Computed values

PBEsol gives hexagonal WV<sub>2</sub>B<sub>6</sub> (space group P6/mmm) a density of states within about 0.2 eV of the Fermi level of 0.428 states/eV per atom, a shear modulus (Hill average) of 217.8 GPa, a Young's modulus (Hill average) of 531.1 GPa, an elastic constant C11 of 663.0 GPa, an elastic constant C12 of 147.9 GPa and an elastic constant C13 of 185.3 GPa.
PBEsol predicts that orthorhombic Nb<sub>3</sub>Mo<sub>3</sub>AgAl (space group Pmm2) has a density of states within about 0.2 eV of the Fermi level of 1.108 states/eV per atom.
mBEEF predicts that tetragonal Mn<sub>2</sub>CoZn (space group P4mm) ((100) in-plane biaxial strain of +0.75%) has a density of states within about 0.2 eV of the Fermi level of 0.768 states/eV per atom, a mean Fermi velocity of 2.663 10⁵ m/s, a spin polarisation near the Fermi level of -52.68 % and a largest spin moment on one atom of 3.969 μB.
PBEsol+D3(BJ)+SOC gives hexagonal InGa (space group P-6m2) a density of states within about 0.2 eV of the Fermi level of 0.449 states/eV per atom and a mean Fermi velocity of 13.51 10⁵ m/s.
HISS predicts that RhSn2 (space group Fm-3m) (+2% biaxial strain in the (001) plane) has a density of states within about 0.2 eV of the Fermi level of 0.293 states/eV per atom, a mean Fermi velocity of 10.30 10⁵ m/s, an energy relative to the unstrained cell of 8.609 meV/atom and a mean in-plane stress, positive in tension of 3.193 GPa.
PBEsol+SOC predicts that InB2P2Sb (space group P3m1) (on the lattice of GaB2P2Sb) has a density of states within about 0.2 eV of the Fermi level of 0.160 states/eV per atom.
WC predicts that rhombohedral Ta<sub>2</sub>Nb<sub>5</sub> (space group R-3m) has a density of states within about 0.2 eV of the Fermi level of 1.461 states/eV per atom.
r²SCAN+rVV10 gives tetragonal LaIrGe<sub>2</sub>Sn (space group I4mm) a density of states within about 0.2 eV of the Fermi level of 0.339 states/eV per atom.
r2SCAN predicts that hexagonal NaCuGa<sub>2</sub>O<sub>4</sub> (space group P-6m2) has a density of states within about 0.2 eV of the Fermi level of 0.161 states/eV per atom.
AM05 gives orthorhombic Ti<sub>3</sub>TaSi<sub>2</sub> (space group Cmmm) a density of states within about 0.2 eV of the Fermi level of 0.805 states/eV per atom.
GAM predicts that rhombohedral Ta<sub>2</sub>GaC (space group R3m) has a density of states within about 0.2 eV of the Fermi level of 0.340 states/eV per atom, a mean Fermi velocity of 5.602 10⁵ m/s, a Drude plasma energy (mean over directions) of 5.049 eV, a Drude plasma energy (in the basal plane) of 5.916 eV, a Drude plasma energy (along c) of 2.545 eV and a resistivity times mean free path, ρλ (mean over directions) of 12.98 10⁻¹⁶ Ω m².
r2SCAN gives tetragonal TaNbAl<sub>6</sub> (space group P4/mmm) (lattice parameters set to TaNbW<sub>6</sub> values) a density of states within about 0.2 eV of the Fermi level of 0.998 states/eV per atom.